Computed values

P-doped silica glass (PSG, atomic P/Si = 1/8, Si32P4O74 supercell), reaction Si-O + NH3 → Si-NH2 + H-O of one molecule with one Si-O bond, at one 1.65 Å bond picked for a low transition state, with the attacked Si bonded to 4 O, and the leaving O to 1 P and 1 Si at an angle of 153° to the bond by transition-state theory on r2SCAN+rVV10 (remark: not checked against measurements; the glass is a bond-switching model; the highest of 2 saddles; rough, as the saddle's unstable mode wasn't resolved; no tunnelling or back reaction) => log₁₀ A (pre-exponential factor A in s⁻¹, with zero-point correction, 25 °C) 14.3, lg k at 400 °C (rate constant k in s⁻¹, reactant molecule already beside the bond) 6.1, log₁₀ of the pseudo-first-order rate constant per bond in s⁻¹, in equilibrium with gas at 1 bar and 400 °C 1.3, log₁₀ A (pre-exponential factor A in s⁻¹, with zero-point correction, 400 °C) 13.9, lg k at 900 °C (rate constant k in s⁻¹, reactant molecule already beside the bond) 9.4, log₁₀ of the pseudo-first-order rate constant per bond in s⁻¹, in equilibrium with gas at 1 bar and 900 °C 3.1
hydrogenated amorphous silicon nitride (SiN:H) with 20% H (modelled as Si44N62H26), reaction Si-N + NH3 → Si-NH2 + H-N of one molecule with one Si-N bond, at one 1.71 Å bond picked as typical, with the attacked Si bonded to 4 N, and the leaving N to 3 Si at angles of 111° and 131° to the bond by transition-state theory on r2SCAN+rVV10 (remark: not checked against measurements; the glass is a bond-switching model; the attacked bond doesn't fully break; no tunnelling or back reaction) => log₁₀ A (pre-exponential factor A in s⁻¹, with zero-point correction, 25 °C) 14.6, lg k at 400 °C (rate constant k in s⁻¹, reactant molecule already beside the bond) -4.1, log₁₀ of the pseudo-first-order rate constant per bond in s⁻¹, in equilibrium with gas at 1 bar and 400 °C -20.8, log₁₀ A (pre-exponential factor A in s⁻¹, with zero-point correction, 400 °C) 13.5, lg k at 900 °C (rate constant k in s⁻¹, reactant molecule already beside the bond) 3.0, log₁₀ of the pseudo-first-order rate constant per bond in s⁻¹, in equilibrium with gas at 1 bar and 900 °C -9.9
Si30C10O55H30 model of organosilicate glass (SiCOH) with a methyl-to-silicon ratio of 1:3, reaction Si-CH3 + NH3 → Si-NH2 + CH4 of one molecule with one Si-CH3 bond, at one 1.83 Å bond picked as typical, with the attacked Si bonded to 3 O and 1 C, and the leaving C to 3 H and 1 Si at angles of 110°, 111° and 111° to the bond by transition-state theory on r2SCAN+rVV10 (remark: not checked against measurements; the glass is a bond-switching model; no tunnelling or back reaction) => log₁₀ A (pre-exponential factor A in s⁻¹, with zero-point correction, 900 °C) 11.1
densified amorphous SiO2, reaction Si-O + HF → Si-F + H-O of one molecule with one Si-O bond, at one 1.62 Å bond picked as typical, with the attacked Si bonded to 4 O, and the leaving O to 2 Si at an angle of 139° to the bond by transition-state theory on r2SCAN+rVV10 (remark: not checked against measurements; the glass is a bond-switching model; rough, as the saddle's unstable mode wasn't resolved; the attacked bond doesn't fully break; no tunnelling or back reaction) => log₁₀ A (pre-exponential factor A in s⁻¹, with zero-point correction, 900 °C) 12.3
amorphous SiBCN (hydrogen content 8 at.%, cell composition Si28B24N54C8H10), reaction Si-N + H2O → Si-OH + H-N of one molecule with one Si-N bond, at one 1.72 Å bond picked as typical, with the attacked Si bonded to 3 N and 1 C, and the leaving N to 1 B and 2 Si at angles of 108° and 117° to the bond by transition-state theory on r2SCAN+rVV10 (remark: not checked against measurements; the glass is a bond-switching model; other bonds change too; includes the molecule's move from another atom, where it may react more easily; the attacked bond doesn't fully break; no tunnelling or back reaction) => log₁₀ A (pre-exponential factor A in s⁻¹, with zero-point correction, 25 °C) 14.0, log₁₀ A (pre-exponential factor A in s⁻¹, with zero-point correction, 400 °C) 13.5, log₁₀ A (pre-exponential factor A in s⁻¹, with zero-point correction, 900 °C) 13.4
borophosphosilicate glass (Si28B6P4O75, B:P:Si = 3:2:14), reaction P=O + HF → P(F)-OH of one molecule with one P=O bond, at one 1.45 Å bond picked as typical, with the attacked P bonded to O at 1.45, O at 1.54, O at 1.57 and O at 1.60 Å, and the double bond's O to 1 P by transition-state theory on r2SCAN+rVV10 (remark: not checked against measurements; the glass is a bond-switching model; other bonds change too; the highest of 2 saddles; no tunnelling or back reaction) => log₁₀ A (pre-exponential factor A in s⁻¹, with zero-point correction, 25 °C) 13.3, lg k at 400 °C (rate constant k in s⁻¹, reactant molecule already beside the bond) 8.3, log₁₀ of the pseudo-first-order rate constant per bond in s⁻¹, in equilibrium with gas at 1 bar and 400 °C 3.0, log₁₀ A (pre-exponential factor A in s⁻¹, with zero-point correction, 400 °C) 12.5, lg k at 900 °C (rate constant k in s⁻¹, reactant molecule already beside the bond) 9.9, log₁₀ of the pseudo-first-order rate constant per bond in s⁻¹, in equilibrium with gas at 1 bar and 900 °C 4.0
a-SiCN:H with 39 at.% H (modeled as Si36N22C28H54), reaction Si-C + HCl → Si-Cl + H-C of one molecule with one Si-C bond, at one 1.92 Å bond picked for a low transition state, with the attacked Si bonded to 2 N and 2 C, and the leaving C to 1 H and 3 Si at angles of 93°, 102° and 146° to the bond by transition-state theory on r2SCAN+rVV10 (remark: not checked against measurements; the glass is a bond-switching model; the highest of 2 saddles; rough, as the saddle's unstable mode wasn't resolved; no tunnelling or back reaction) => log₁₀ A (pre-exponential factor A in s⁻¹, with zero-point correction, 25 °C) 10.9, lg k at 400 °C (rate constant k in s⁻¹, reactant molecule already beside the bond) 9.0, log₁₀ of the pseudo-first-order rate constant per bond in s⁻¹, in equilibrium with gas at 1 bar and 400 °C 5.5, log₁₀ A (pre-exponential factor A in s⁻¹, with zero-point correction, 400 °C) 11.1, lg k at 900 °C (rate constant k in s⁻¹, reactant molecule already beside the bond) 9.9, log₁₀ of the pseudo-first-order rate constant per bond in s⁻¹, in equilibrium with gas at 1 bar and 900 °C 5.6
porous organosilica glass (SiCOH) with Me/Si = 2/3 (simulation cell: Si27C18O45H54), reaction Si-CH3 + HF → Si-F + CH4 of one molecule with one Si-CH3 bond, at one 1.83 Å bond picked as typical, with the attacked Si bonded to 3 O and 1 C, and the leaving C to 3 H and 1 Si at angles of 110°, 110° and 112° to the bond by transition-state theory on r2SCAN+rVV10 (remark: not checked against measurements; the glass is a bond-switching model; no tunnelling or back reaction) => log₁₀ A (pre-exponential factor A in s⁻¹, with zero-point correction, 25 °C) 13.6, lg k at 400 °C (rate constant k in s⁻¹, reactant molecule already beside the bond) -1.2, log₁₀ of the pseudo-first-order rate constant per bond in s⁻¹, in equilibrium with gas at 1 bar and 400 °C -4.9, log₁₀ A (pre-exponential factor A in s⁻¹, with zero-point correction, 400 °C) 12.7, lg k at 900 °C (rate constant k in s⁻¹, reactant molecule already beside the bond) 4.4, log₁₀ of the pseudo-first-order rate constant per bond in s⁻¹, in equilibrium with gas at 1 bar and 900 °C -0.4
organosilicate glass (SiCOH) with 25% of its bridges as Si-CH2-Si (Si32C16O48H32 model), reaction Si-C + HF → Si-F + H-C of one molecule with one Si-C bond, at one 1.86 Å bond picked as typical, with the attacked Si bonded to 2 O and 2 C, and the leaving C to 2 H and 2 Si at angles of 108°, 110° and 118° to the bond by transition-state theory on r2SCAN+rVV10 (remark: not checked against measurements; the glass is a bond-switching model; no tunnelling or back reaction) => log₁₀ A (pre-exponential factor A in s⁻¹, with zero-point correction, 25 °C) 13.7, lg k at 400 °C (rate constant k in s⁻¹, reactant molecule already beside the bond) -2.5, log₁₀ of the pseudo-first-order rate constant per bond in s⁻¹, in equilibrium with gas at 1 bar and 400 °C -5.4, log₁₀ A (pre-exponential factor A in s⁻¹, with zero-point correction, 400 °C) 12.8, lg k at 900 °C (rate constant k in s⁻¹, reactant molecule already beside the bond) 3.7, log₁₀ of the pseudo-first-order rate constant per bond in s⁻¹, in equilibrium with gas at 1 bar and 900 °C -0.6
amorphous SiO2 (OH/Si = 1/6, modeled as Si36O75H6), reaction Si-OH + HF → Si-F + H2O of one molecule with one Si-OH bond, at one 1.61 Å bond picked as typical, with the attacked Si bonded to 4 O, and the leaving O to 1 H and 1 Si at an angle of 127° to the bond by transition-state theory on r2SCAN+rVV10 (remark: not checked against measurements; the glass is a bond-switching model; the highest of 2 saddles; no tunnelling or back reaction) => log₁₀ A (pre-exponential factor A in s⁻¹, with zero-point correction, 25 °C) 12.7, lg k at 400 °C (rate constant k in s⁻¹, reactant molecule already beside the bond) 3.6, log₁₀ of the pseudo-first-order rate constant per bond in s⁻¹, in equilibrium with gas at 1 bar and 400 °C 0.8, log₁₀ A (pre-exponential factor A in s⁻¹, with zero-point correction, 400 °C) 12.1, lg k at 900 °C (rate constant k in s⁻¹, reactant molecule already beside the bond) 7.0, log₁₀ of the pseudo-first-order rate constant per bond in s⁻¹, in equilibrium with gas at 1 bar and 900 °C 2.8
amorphous SiOCN (hydrogen content 11 at.%, cell composition Si40O40N18C10H14), reaction Si-O + HF → Si-F + H-O of one molecule with one Si-O bond, at one 1.63 Å bond picked for a low transition state, with the attacked Si bonded to 4 O, and the leaving O to 2 Si at an angle of 144° to the bond by transition-state theory on r2SCAN+rVV10 (remark: not checked against measurements; the glass is a bond-switching model; no tunnelling or back reaction) => log₁₀ A (pre-exponential factor A in s⁻¹, with zero-point correction, 900 °C) 12.0
Si-rich a-SiN:H with 13 at.% H (Si52N56H16 model), reaction Si-N + H2 → Si-H + H-N of one molecule with one Si-N bond, at one 1.75 Å bond picked as typical, with the attacked Si bonded to 4 N, and the leaving N to 3 Si at angles of 125° and 127° to the bond by transition-state theory on r2SCAN+rVV10 (remark: not checked against measurements; the glass is a bond-switching model; other bonds change too; the highest of 2 saddles; a higher saddle may lie on the way; no tunnelling or back reaction) => log₁₀ A (pre-exponential factor A in s⁻¹, with zero-point correction, 900 °C) 9.5
amorphous SiC:H dielectric whose H atomic fraction is 42% (represented by Si40C44H60), reaction Si-H + NH3 → Si-NH2 + H2 of one molecule with one Si-H bond, at one 1.49 Å bond picked for a low transition state, with the attacked Si bonded to 1 H and 3 C, and the leaving H to 1 Si by transition-state theory on r2SCAN+rVV10 (remark: not checked against measurements; the glass is a bond-switching model; the highest of 2 saddles; rough, as the saddle's unstable mode wasn't resolved; no tunnelling or back reaction) => log₁₀ A (pre-exponential factor A in s⁻¹, with zero-point correction, 900 °C) 10.5
Hf2Si2O5N2 in non-crystalline form, reaction Si-N + H2O → Si-OH + H-N of one molecule with one Si-N bond, at one 1.69 Å bond picked as typical, with the attacked Si bonded to 3 O and 1 N, and the leaving N to 2 Si and 1 Hf at angles of 121° and 139° to the bond by transition-state theory on r2SCAN+rVV10 (remark: not checked against measurements; a learned potential made the glass; other bonds change too; includes the molecule's move from another atom, where it may react more easily; the attacked bond doesn't fully break; no tunnelling or back reaction) => log₁₀ A (pre-exponential factor A in s⁻¹, with zero-point correction, 25 °C) 15.2, log₁₀ A (pre-exponential factor A in s⁻¹, with zero-point correction, 400 °C) 14.1, log₁₀ A (pre-exponential factor A in s⁻¹, with zero-point correction, 900 °C) 13.8
fluorosilicate glass (SiOF) with 7% F (modelled as Si36F8O68), reaction Si-F + HF → Si-F + HF of one molecule with one Si-F bond, at one 1.58 Å bond picked for a low transition state, with the attacked Si bonded to F at 1.58, O at 1.60, O at 1.61 and O at 1.61 Å, and the leaving F to Si at 1.58 Å, the 2nd of 2 such by transition-state theory on r2SCAN+rVV10 (remark: not checked against measurements; the glass is a bond-switching model; no tunnelling or back reaction) => log₁₀ A (pre-exponential factor A in s⁻¹, with zero-point correction, 25 °C) 13.0, lg k at 400 °C (rate constant k in s⁻¹, reactant molecule already beside the bond) 0.9, log₁₀ of the pseudo-first-order rate constant per bond in s⁻¹, in equilibrium with gas at 1 bar and 400 °C -2.1, log₁₀ A (pre-exponential factor A in s⁻¹, with zero-point correction, 400 °C) 12.2, lg k at 900 °C (rate constant k in s⁻¹, reactant molecule already beside the bond) 5.4, log₁₀ of the pseudo-first-order rate constant per bond in s⁻¹, in equilibrium with gas at 1 bar and 900 °C 1.3
Si44O66 model of amorphous SiOₓ with x = 1.5, reaction Si-Si + H2O → Si-OH + H-Si of one molecule with one Si-Si bond, at one 2.31 Å bond picked as typical, with the attacked Si bonded to 1 O and 3 Si, and the leaving Si to 3 O and 1 Si at angles of 105°, 111° and 116° to the bond by transition-state theory on r2SCAN+rVV10 (remark: not checked against measurements; the glass is a bond-switching model; other bonds change too; no tunnelling or back reaction) => log₁₀ A (pre-exponential factor A in s⁻¹, with zero-point correction, 900 °C) 12.3